DFT results

According to r²SCAN, tetragonal Zr2CuSb3 in P-4m2, no. 115 has an E_form of -0.53 eV atom⁻¹.
At the r2SCAN+rVV10 level, tetragonal Li4BaMg2 in I4/mmm, no. 139 shows an E_form of -0.02 eV atom⁻¹.
According to r²SCAN, rhombohedral ordered MgTe0.5Se0.5 in R3m, no. 160 has an E_form of -1.24 eV atom⁻¹.
At the GGA-PBEsol level, tetragonal Ti2NbBi in P4/mmm, no. 123 shows an E_form of -0.18 eV atom⁻¹.